Task: estimate the r²SCAN+rVV10//rev-vdW-DF2 result for SiCl3OC(CH3)(CHC(CH3)(O))(ads) → SiCl2OC(CH3)(CHC(CH3)(O))(ads) + Cl(ads) on NiSi2(111) (Si-terminated) (remark: not checked against measurements; a lower, chelated state may have been missed).
Answer: reaction energy at infinite separation of the adsorbed species -1.09 eV